First-principles data

We ran GGA-PBEsol on rubidium copper fluoride (RbCuF6) (R-3) (constrained to the RbAuF6 lattice) and found that its calculated E_g^dir is 0.711 eV.
When AuIn3As2Se2 (P-4m2) is calculated with HSE (remark: doubtful: the k-mesh, or the interpolation on it, may be too coarse), the calculated E_g^dir is 0.179 eV.
When Cd6S5Se (P31m) is calculated with HSE, the calculated E_g^dir is 2.070 eV.
When GeAs4S7 (P-3m1) is calculated with r2SCANh, the calculated E_g^dir is 1.086 eV.
We ran rev-vdW-DF2 on GaCl2 (Cm) (remark: doubtful: it relaxed to a cell whose proportions differ from the given one's by over 8%) and found that its calculated E_g^dir is 3.939 eV.
We ran GGA-PBEsol on a two-dimensional crystal of AgP2BiSe6 and found that its calculated E_g^dir is 1.468 eV.
When potassium sodium yttrium chloride (K2NaYCl6) (R-3) (+3% equibiaxial strain in (0001)) is calculated with GGA-PBEsol, the calculated E_g^dir is 5.058 eV.
We ran HSE on magnesium lead phosphide (MgPbP2) (I-42d) (+2.4% [001] uniaxial strain, lateral dimensions fixed) and found that its calculated E_g^dir is 1.027 eV, its hole effective mass m_h* harmonically averaged over directions is 0.226 m0, its median of the optical transition energies is 3.950 eV, its E_strain is 3.607 meV/atom and its tension-positive uniaxial stress is 1.871 GPa.
We ran evGW0@PBEsol on Sc4TeSe5 (C2) and found that its calculated E_g^dir is 2.296 eV and its median of the optical transition energies is 4.890 eV.
We ran HSE on potassium indium molybdenum oxide (KInMo2O8) (P-3m1) and found that its calculated E_g^dir is 5.807 eV.
We ran HSE on C10H8Br2F2N2Pd (P-1) (0.5 GPa) and found that its calculated E_g^dir is 3.531 eV.
When Sc2Sn2O7 (C2/m) is calculated with B3LYP, the calculated E_g^dir is 4.955 eV.
When strontium tin titanium oxide (SrSn3Ti4O12) (Amm2) (under uniaxial strain of -1.5% in the [010] direction) is calculated with M06-SX, the calculated E_g^dir is 2.844 eV.
We ran r²SCAN on strontium lead telluride (SrPb5Te6) (C2/m) (+1.5% equibiaxial strain in (001)) and found that its calculated E_g^dir is 1.442 eV.
When AsVO4 (I4_1/a) is calculated with HSE, the calculated E_g^dir is 2.380 eV and the median of the optical transition energies is 5.449 eV.
We ran HSE06@PBE on LaLuO3 (P3m1) (+1.6% biaxial strain in the (11-20) plane, other dimensions held) and found that its calculated E_g^dir is 5.850 eV. In experiments on unstrained LaLuO3 (perovskite, Pnma), the optical gap is 5.6 eV.